DFT results

monoclinic gallium(III) oxide, Hf–Li defect pair (Hf(Ga)–Li(Ga)), charge 0, spin 1/2, on the Ga site with 6 O at a mean 2.00 Å and the Ga site with 6 O at a mean 2.00 Å, about C1 symmetry, nucleus: Ga with 6 O at 1.93 to 2.06 Å, 2.06 Å from the atom with the most spin / r²SCAN on HSE06 geometries / ⁶⁹Ga quadrupole coupling constant: 17.1 MHz / Voronoi spin population of the atom: -0.007 electrons
IGZO (P2/m), W–vacancy defect pair (W(In)–V(In)), Ga and Zn ordered in rows, charge -1, spin 1/2, on the In site with 6 O at a mean 2.19 Å and the In site with 6 O at a mean 2.19 Å, about C1 symmetry, nucleus: Ga with 5 O at 1.87 to 2.17 Å, 3.57 Å from the atom with the most spin / r²SCAN on HSE06 geometries (remark: sensitive to the k-mesh) / ⁶⁹Ga quadrupole coupling constant: 14.6 MHz / Voronoi spin population of the atom: 0.006 electrons
wurtzite gallium nitride (P6_3mc), Ca–Si defect pair (Ca(Ga)–Si(Ga)), charge +1, spin 1/2, about C1 symmetry, nucleus: Ga with 4 N at 1.92 to 1.96 Å, 1.96 Å from the atom with the most spin / hybrid DFT (HSE06) / ⁶⁹Ga quadrupole coupling constant: 21.5 MHz / electric field gradient asymmetry parameter: 0.36 / Voronoi spin population of the atom: -0.008 electrons / s-orbital spin population in the atom's PAW sphere: -0.006 electrons / atomic p spin population ρp (PAW sphere): -0.011 electrons / atomic d spin population ρd (PAW sphere): 0.008 electrons